Calculated properties

Task: estimate the DFT (LDA) result for a GaGe2Sb(110) slab in I-42d (d_slab = 6.3 Å) (remark: doubtful).
Answer: average DOS within approximately ±0.2 eV of the Fermi level 0.269 states/eV per atom

Q: What does DFT (LDA) give for the (100) surface of AgIBr2 in C2/m (7.4 Å film) (remark: doubtful: it includes the strain energy of another functional's geometry)?
A: The surface energy γ is 0.15 J m⁻².

Task: estimate the rVV10 result for a sheet of InGaSe3 in Cmc2_1 (2 ML).
Answer: ionization potential 6.18 eV

Q: What does GAM give for Hf substituting for Pu in PuH3 in P63/mmc (1 in 6)?
A: The average DOS within approximately ±0.4 eV of the Fermi level is 0.947 states/eV per atom, the spin polarization ratio near the Fermi energy is 99.89 %, the net spin magnetic moment per cell is 26 μ_B and the highest spin moment of any atom is 5.249 μ_B.

Task: estimate the r2SCAN+SOC result for a Pb-on-In substitution (Pb_In) (8-fold site) in InAlAs2 in Amm2 (on 1 of 12 sublattice sites) (remark: doubtful: it includes the strain energy of another functional's geometry).
Answer: substitutional energy 0.23 eV

Task: estimate the optPBE-vdW result for Zn2Si33C35 in P1 (middle pair) (remark: doubtful: the moment doesn't fit the electron count, so bands are partly filled on this k-mesh).
Answer: net spin magnetic moment per cell 1.28 μ_B and highest spin moment of any atom 0.171 μ_B

Task: estimate the DFT-PBEsol result for MgIr2Zn6 in R-3m.
Answer: second-order elastic constant C33 296.1 GPa, second-order elastic constant C44 54.86 GPa, VRH Poisson's ratio 0.305, longitudinal acoustic velocity (polycrystalline average) 4.735 km/s, speed of sound (shear waves, polycrystal) 2.506 km/s and Debye characteristic temperature from elastic data 347.9 K

Q: What does SevenNet-0 (machine-learned potential) give for IrRh5Sn8 in P-1?
A: The shear modulus (VRH average) is 30.26 GPa, the E_VRH is 83.72 GPa, the frequency of the highest optical mode at Γ in the computed cell is 194.5 cm-1, the mixing enthalpy with respect to C2/m Rh3Sn4 and C2/m Ir3Sn4 is -3.399 meV/atom, the VRH Poisson's ratio is 0.383 and the longitudinal acoustic velocity (polycrystalline average) is 4.071 km/s.

Task: estimate the DFT (LDA) result for a Ti2WB2(100) slab in P4/mbm (d_slab = 12.0 Å) (remark: doubtful: it includes the strain energy of another functional's geometry).
Answer: surface energy γ 3.79 J m⁻²

Q: What does r2SCAN+SOC give for a LaIrRhSnP(100) slab in P4/nmm (d_slab = 8.2 Å)?
A: The WF is 3.93 eV.

Q: What does PET-OMAD-S (machine-learned potential) give for an Ag6ZnGa5(010) slab in C2/m (d_slab = 13.1 Å)?
A: The surface energy γ is 0.87 J m⁻².

Task: estimate the DFT (LDA) result for an Ag5Cu4(10-10) slab in P31m (d_slab = 4.1 Å) (remark: doubtful: it includes the strain energy of another functional's geometry).
Answer: surface energy γ 1.50 J m⁻²

Q: What does DFT (LDA) give for Ca3InO in Pm-3m (remark: doubtful: it includes the strain energy of another functional's geometry)?
A: The enthalpy of formation is -1.57 eV atom⁻¹.

Task: estimate the AM05 result for a Rb2VCl3F(100) slab in Immm (d_slab = 4.2 Å) (remark: not the ground state).
Answer: electron affinity 2.06 eV

Q: What does DFT (r2SCAN) give for La5IrGa2 in Pbam?
A: The a is 8.124 angstrom, the unit cell dimension b is 12.28 angstrom and the lattice constant c is 4.782 angstrom.

Q: What does optB88-vdW give for a neutral Ag-on-Zn antisite defect (Ag_Zn) (next to 11 Zn) in HfAgZn14 in Amm2 (32-atom supercell, elemental reference states) (remark: doubtful: it includes the strain energy of another functional's geometry)?
A: The E_form is 0.03 eV.

Task: estimate the DFT (r2SCAN) result for a LaBi2Sb2(100) slab in Cmcm (d_slab = 9.0 Å).
Answer: average DOS within approximately ±0.2 eV of the Fermi level 0.542 states/eV per atom

Q: What does DFT (r2SCAN) give for a Ca4PdAg(101) slab in P4/mcc (d_slab = 9.5 Å)?
A: The average DOS within approximately ±0.2 eV of the Fermi level is 0.655 states/eV per atom.

Q: What does SCAN+rVV10 give for a Ge-on-Ga substitution (Ge_Ga) (next to 1 As and 3 Sb) in In5Ga2As3Sb4 in Cm (on 1 of 6 sublattice sites)?
A: The calculated HOMO-LUMO gap is 0.000 eV.

Q: What does DFT (r2SCAN) give for Ca3MgLa2Pt4 in C222?
A: The average DOS within approximately ±0.4 eV of the Fermi level is 0.564 states/eV per atom and the mixing enthalpy with respect to I4/mmm Mg2LaPt2 and I4/mmm Ca2LaPt2 is 7.914 meV/atom.

Q: What does DFT (r2SCAN) give for Pt5Al in C2/m?
A: The atomic volume is 15.0 Å3/atom.

Q: What does MS1 give for a sheet of Sn2Te3 in R-3m (2 ML) (remark: doubtful)?
A: The average DOS within approximately ±0.2 eV of the Fermi level is 0.504 states/eV per atom.

Task: estimate the vdW-DF-cx result for TaWMo2C4 in P3m1.
Answer: average DOS within approximately ±0.2 eV of the Fermi level 0.347 states/eV per atom

Task: estimate the PBEsol+DMFT result for Sc3MnS6 in R3 (remark: doubtful: the run may have ended in a false, metastable or unconverged electronic or spin state).
Answer: maximum long-time d-shell magnetic moment in the paramagnetic phase 4.025 μ_B and max. d-shell μ_inst 4.134 μ_B